Simulation summary

| Compound | Space group | Case | Functional | Remark | Result |
|---|---|---|---|---|---|
| isolated Bi adatom on an unsupported InSe monolayer | - | - | hybrid DFT (HSE06) | such values missed their lab check | transition level above valence band (+1/0) 1.25 eV; transition level below conduction band (+1/0) 1.02 eV; transition level relative to the vacuum level (+1/0) -5.19 eV |
| α-Al2O3 | R-3c | interstitial O next to interstitial O, in its lowest form at each charge | DFT (r2SCAN) | not checked against measurements | transition level above valence band (+1/0) 0.84 eV; pressure coefficient of the transition level's height above the valence band (+1/0) 31 meV/GPa; pressure coefficient of the transition level's depth below the conduction band (+1/0) 19 meV/GPa |
| ordered Hf₀.₅Zr₀.₅O₂ | Cmmm, no. 65 | substitutional gallium on the hafnium site (Ga_{Hf}) | hybrid DFT (HSE06) | a charge may not be stable; the carriers may be the host's own; the host's gap may be too narrow; not checked against measurements | transition level above valence band (-1/-3) 5.22 eV; transition level below conduction band (-1/-3) 0.10 eV |
| interstitial Mo in a-SiN:H with 20 at.% H | - | energetically preferred site of each cell, arithmetic mean over cells | DFT (r2SCAN) | not checked against measurements; the glass is a bond-switching model; the guest binds to a flaw of the glass in some cells | transition level above valence band (+3/+1) 0.67 eV |
| substitutional Zr on the S site in freestanding 1T-ZrS₂ monolayer | - | - | dielectric-dependent range-separated hybrid r2SCAN | such values missed their lab check | transition level above valence band (+2/+1) 1.48 eV; transition level below conduction band (+2/+1) 1.38 eV; transition level relative to the vacuum level (+2/+1) -6.02 eV |
| substitutional As on the S site in freestanding 1T-PtS₂ monolayer | - | - | rev-vdW-DF2 | such values missed their lab check | transition level above valence band (+1/0) -0.10 eV; transition level below conduction band (+1/0) 1.86 eV; transition level relative to the vacuum level (+1/0) -6.66 eV; transition level above valence band (0/-1) 0.87 eV; transition level below conduction band (0/-1) 0.89 eV; transition level relative to the vacuum level (0/-1) -5.69 eV |
| Cl on Sb's site in free-standing monolayer antimonene (buckled honeycomb) | - | - | r2SCAN+rVV10 with spin–orbit coupling | the same atoms are lower as another defect; such values missed their lab check | transition level above valence band (+1/0) -0.75 eV; transition level below conduction band (+1/0) 1.98 eV; transition level relative to the vacuum level (+1/0) -5.55 eV; transition level above valence band (0/-1) 1.10 eV; transition level below conduction band (0/-1) 0.13 eV; transition level relative to the vacuum level (0/-1) -3.70 eV |
| polar orthorhombic HfO₂ | Pca2₁, no. 29 | hydrogen at an interstitial site (Hᵢ), M_tot = 0 μ_B at q = +1, M_tot = 1 μ_B at q = 0 | hybrid DFT (HSE06) | one charge is never the lowest (negative U) | transition level above valence band (+1/0) 5.49 eV; transition level below conduction band (+1/0) 0.60 eV |
| β-Si₃N₄ | P6₃/m, no. 176 | rhodium at an interstitial site (Rhᵢ), ground-state configuration in each charge state | DD-r2SCAN | not checked against measurements | transition level above valence band (0/-1) 4.66 eV; pressure coefficient of the transition level's height above the valence band (0/-1) -3 meV/GPa; pressure coefficient of the transition level's depth below the conduction band (0/-1) 17 meV/GPa |
| hexagonal MoSi₂ | - | cobalt at an interstitial site (Coᵢ) | DD-RSH-CAM + a hydrogenic model with r2SCAN's band mass | an unsure finite-size correction; a lower state may be missing; less sure for a partly filled d or f shell; this method missed its lab check | transition level above valence band (0/-1) 0.00 eV; transition level below conduction band (0/-1) 0.36 eV |
| P on Se's site beside a vacancy of Se across the layer in free-standing monolayer 2H-WSe₂ | - | - | hybrid DFT (HSE06) | such values missed their lab check | transition level above valence band (+1/0) 0.10 eV; transition level below conduction band (+1/0) 1.97 eV; transition level relative to the vacuum level (+1/0) -5.37 eV; transition level above valence band (0/-1) 0.83 eV; transition level below conduction band (0/-1) 1.25 eV; transition level relative to the vacuum level (0/-1) -4.65 eV |
| monoclinic ZrO2 | P21/c | interstitial Cl | hybrid DFT (HSE06) | a lower state may be missing; the host's gap may be too narrow; this method missed its lab check | transition level above valence band (+3/+1) 1.36 eV; transition level below conduction band (+3/+1) 3.91 eV; transition level above valence band (+1/-1) 1.96 eV; transition level below conduction band (+1/-1) 3.31 eV |
| Br on Se's site in free-standing monolayer 2H-MoSe2 | - | - | hybrid DFT (HSE06) | a charge is only barely stable; such values missed their lab check | transition level above valence band (0/-1) 1.94 eV; transition level below conduction band (0/-1) 0.04 eV; transition level relative to the vacuum level (0/-1) -3.78 eV |
| substitutional Sn on the Se site in freestanding 1T-SnSe₂ monolayer | - | - | hybrid DFT (HSE06) | such values missed their lab check | transition level above valence band (+1/0) 0.80 eV; transition level below conduction band (+1/0) 0.73 eV; transition level relative to the vacuum level (+1/0) -5.78 eV; transition level above valence band (0/-1) 1.78 eV; transition level below conduction band (0/-1) -0.26 eV; transition level relative to the vacuum level (0/-1) -4.80 eV |
| α-Ga2O3 | R-3c | interstitial Ta | HSE06 + a hydrogenic model with r2SCAN's band mass | a lower state may be missing; spin-orbit coupling matters here, and is left out; less sure for a partly filled d or f shell; the host's gap may be too narrow; this method missed its lab check | transition level above valence band (+3/+2) 4.48 eV; transition level below conduction band (+3/+2) 0.16 eV; transition level above valence band (+2/+1) 4.57 eV; transition level below conduction band (+2/+1) 0.07 eV; transition level above valence band (+1/0) 4.62 eV; transition level below conduction band (+1/0) 0.02 eV |
| Si | - | lithium-vacancy pair (Liᵢ–V_{Si}), M_tot = 3 μ_B at q = 0, M_tot = 2 μ_B at q = -1 | DFT (r2SCAN) | the spin is unsure; this method missed its lab check | transition level above valence band (0/-1) 0.50 eV; transition level below conduction band (0/-1) 0.28 eV |
| 2H-MoS2 | P63/mmc | interstitial Au | hybrid DFT (HSE06) | a lower state may be missing; spin-orbit coupling matters here, and is left out; less sure for a partly filled d or f shell; this method missed its lab check | transition level above valence band (+1/-1) 1.29 eV; transition level below conduction band (+1/-1) 0.16 eV |
| As2Se3 | C2/m | Mo on As's site, on the 4i site with 6 Se neighbours at a mean 2.68 Å | r2SCAN+rVV10 with HSE06 band edges | less sure for a partly filled d or f shell; this method missed its lab check | transition level above valence band (+1/0) 0.39 eV; transition level below conduction band (+1/0) 0.67 eV |
| zinc-blende BN | - | molybdenum at an interstitial site (Moᵢ) | G₀W₀@r2SCAN + r2SCAN relaxation energies | a lower state may be missing; less sure for a partly filled d or f shell; an unsure finite-size correction; the host's gap may be too narrow; not converged with the cell's size; not checked against measurements | transition level above valence band (+3/+2) 1.86 eV |
| excess Cu atom in non-crystalline HfO₂ | - | energetically preferred site of each cell, arithmetic mean over cells | PBEsol on r2SCAN geometries | not checked against measurements; a learned potential made the glass; charge or spin leaves the guest in some cells | transition level above valence band (+1/-1) 3.05 eV |
| wurtzite AlN | P63mc | Se on N's site | DD-RSH-CAM | a less sure level; may be too shallow; this method missed its lab check | transition level above valence band (+1/0) 5.86 eV; transition level below conduction band (+1/0) 0.54 eV |
| bixbyite In₂O₃ | Ia-3, no. 206 | substitutional iridium on the indium site (Ir_{In}), ground-state configuration in each charge state | DD-r2SCAN | not checked against measurements | transition level above valence band (+2/+1) 1.52 eV; pressure coefficient of the transition level's height above the valence band (+2/+1) -13 meV/GPa; pressure coefficient of the transition level's depth below the conduction band (+2/+1) 48 meV/GPa |
| 4H-SiC | P63mc | interstitial Mo, net spin 3 μB at charge +3 and 2 μB at charge +2 | hybrid DFT (HSE06) | the spin is unsure | transition level above valence band (+3/+2) 0.36 eV; transition level below conduction band (+3/+2) 2.78 eV |
| vacancy of Mo beside an adatom of H in free-standing monolayer 2H-MoTe₂ | - | - | hybrid DFT (HSE06) | the same atoms are lower as another defect; such values missed their lab check | transition level above valence band (+1/0) 0.19 eV; transition level below conduction band (+1/0) 1.38 eV; transition level relative to the vacuum level (+1/0) -5.03 eV; transition level above valence band (0/-1) 0.84 eV; transition level below conduction band (0/-1) 0.73 eV; transition level relative to the vacuum level (0/-1) -4.38 eV |